Calculated properties

- amorphous Si3N4 with surface densities of 4.3 NH2 and 4.3 NH per nm², dimethylbis(methylcyclopentadienyl)hafnium adsorbed on a full inhibitor layer of acetylacetone (enol) (bound by Hacac + NH2* → C5H7O2* + NH3; 3.4 per nm²), less one molecule per cell,, surface cell area 1.16 nm²: optB88-vdW//r2SCAN+rVV10 (remark: not checked against measurements; one patch of a glass that a learned potential made; the slab has a lower form) adsorption energy of the intact molecule, negative when bound -1.17 eV
- clean (0001) surface of ruthenium, tetrakis(dimethylamido)hafnium adsorbed on a full inhibitor layer of butanal (bound by butanal → C4H7O* + ½ H2; 3.8 per nm²), surface cell area 1.57 nm²: optB88-vdW//r2SCAN+rVV10 (remark: not checked against measurements) adsorption energy of the intact molecule, negative when bound -0.94 eV